{"formula": "AgZn2", "sg": "I4/mcm, No. 140", "xc": "PBEsol", "lowest zone-centre optic mode frequency (negative when imaginary) [cm⁻¹]": -33.85}